Calculated properties

We ran ωB97M-V/C-PCM//B3LYP-D4 on the aqueous oxidation of the Ga-As bond of GaCl2(H2O)-AsH2 (a cluster model of GaAs) by Br2 (3 further explicit waters, etchant at 1 mol/L, multistep oxidation) (remark: this method missed its lab check; in ωB97M-V/SMD it lies below a neighboring minimum, so is no barrier from that side; includes the metal's uptake of water; the metal may hold too few waters) and found that its Gibbs energy of the fifth transition state relative to the separated reactants (H transfer, 25 °C) is -104.7 kJ/mol.
We ran r2SCAN-D4/SMD//B3LYP-D4 on Hf–O bond cleavage in Hf(OH)$_2$F-OHf(OH)$_3$ (a cluster model of HfO$_2$) by H$_2$O$_2$ in aqueous solution with the reagent's O–O bond left intact (3 additional explicit H₂O, etchant at 1 mol L⁻¹, path starting with binding of the new group at the metal center) (remark: this method missed its lab check; includes the metal's uptake of water; the metal may hold too few waters; forms with a further bridge, which can be much lower, were left out) and found that its Gibbs energy of the fifth transition state relative to the separated reactants (Hf-O breaks, 25 °C) is -71.8 kJ/mol and its Gibbs energy of the product complex relative to the separated reactants (25 °C) is -76.9 kJ/mol.